Task: estimate the r2SCAN meta-GGA result for Al solute at the Σ3 (112)[1-10] STGB in fcc Cu (substituting for Cu on the boundary plane, one solute atom per 0.63 nm²) (remark: this method missed its lab check).
Answer: solute segregation energy, referenced to a substitutional site in bulk Cu (negative values favour segregation) 0.03 eV